Simulation summary

- Fe3CoPd2Ni6 (space group Pm), neutral antisite nickel on the palladium sublattice (NiPd) (next to 2 Co, 4 Fe, 4 Ni and 2 Pd), 24-atom supercell, elemental reference states: HSE06 (remark: doubtful: it includes the strain energy of another functional's geometry) formation energy -0.05 eV
- Cd2Hg3ZnS6 (space group P3m1), neutral vacant sulfur site (VS) (site 5 of 6), 48-atom supercell, elemental reference states: PBEsol formation energy 2.02 eV
- Pt9ZnIn2 (space group P4/mmm), neutral antisite indium on the platinum sublattice (InPt) (site 3 of 4), 24-atom supercell, elemental reference states: OFR2 (remark: doubtful: it includes the strain energy of another functional's geometry) formation energy -0.11 eV
- YNi4Zn8 (space group C2/m), neutral nitrogen interstitial (N_{i}), 26-atom supercell, elemental reference states: MACE-MPA-0 (machine-learned potential) formation energy 0.24 eV
- TaNbAsP (space group P1), neutral P-on-As antisite (next to 2 Nb and 4 Ta), 24-atom cell, from the pure elements: r2SCAN formation energy -0.67 eV
- Ti6Bi2N (space group P-3m1), neutral Bi interstitial, 27-atom cell, from the pure elements: HSE06 (remark: doubtful: it includes the strain energy of another functional's geometry) formation energy 4.44 eV
- CsK2InCl6 (space group R3), neutral In interstitial, 40-atom cell, from the pure elements: r2SCAN+rVV10 formation energy 0.82 eV
- Co4PdNi3 (space group C2/m), neutral antisite nickel on the cobalt sublattice (NiCo) (next to 9 Co and 3 Ni), 32-atom supercell, elemental reference states: r2SCAN formation energy 0.00 eV